Within HSE, an Al vacancy in the interfacial region of pseudomorphic Al0.5Ga0.5N on GaN(0001) (Ga-polar (0001) GaN/Al0.5Ga0.5N interface 1, 4.1 Å into the Al0.5Ga0.5N, site with 4 N bonds) (remark: one site in one model; a metastable level; the defect moves or rebonds away from this site; not converged with the cell's size; this method missed its lab check; includes rebonding) is found to have a vertical CTL from q = +3 to q = +2 with respect to the GaN VBM of 2.17 eV, an E_rel (q: +3 → +2, after the vertical transition) of 1.08 eV, a vertical CTL from q = +2 to q = +3 with respect to the GaN VBM of -0.06 eV, an E_rel (q: +2 → +3, after the vertical transition) of 1.15 eV and a mass-weighted distortion ΔQ (+3/+2) of 4.1 amu^½ Å. interstitial H near the interface of HfO2 on GaN(0001) (1.2 Å into the GaN from interface 1, the Ga face, (0001), of GaN against HfO2, bonded to 1 N at charge +1, bonded to 1 Ga + 1 Hf at charge -1) was studied in HSE (remark: one site in one model; a metastable level; includes a wider rearrangement of the stack; the H stays a proton, with its electrons on the stack's own atoms; this method missed its lab check; includes rebonding), where its vertical CTL from q = 0 to q = +1 with respect to the GaN VBM equals 1.72 eV, its E_rel (q: 0 → +1, after the vertical transition) equals 1.06 eV and its mass-weighted distortion ΔQ (+1/0) equals 16.9 amu^½ Å. Within HSE, interstitial O near the interface of SiO2 on the polar faces of GaN (5.1 Å into the GaN from interface 2, the N face, (000-1), of GaN against SiO2, bonded to 4 Ga at charge +2, bonded to 3 Ga at charge -2) (remark: one site in one model; includes a wider rearrangement of the stack; the defect moves or rebonds away from this site; this method missed its lab check) is found to have a vertical CTL from q = +2 to q = +1 with respect to the GaN VBM of 2.42 eV, an E_rel (q: +2 → +1, after the vertical transition) of 0.85 eV, a vertical CTL from q = +1 to q = +2 with respect to the GaN VBM of 0.76 eV, an E_rel (q: +1 → +2, after the vertical transition) of 0.82 eV and a mass-weighted distortion ΔQ (+2/+1) of 2.4 amu^½ Å. near-interface Ga vacancy in a pseudomorphic Al0.25Ga0.75N/GaN(0001) heterostructure (GaN side of interface 1, the Ga-face (0001) of GaN facing Al0.25Ga0.75N, 3.6 Å in, 4 N neighbours) was studied in HSE (remark: one site in one model; the defect moves or rebonds away from this site; includes a wider rearrangement of the stack; this method missed its lab check; includes rebonding), where its vertical CTL from q = +4 to q = +3 with respect to the GaN VBM equals 1.23 eV, its E_rel (q: +4 → +3, after the vertical transition) equals 1.08 eV, its vertical CTL from q = +3 to q = +4 with respect to the GaN VBM equals -0.48 eV, its E_rel (q: +3 → +4, after the vertical transition) equals 0.63 eV and its mass-weighted distortion ΔQ (+4/+3) equals 6.4 amu^½ Å.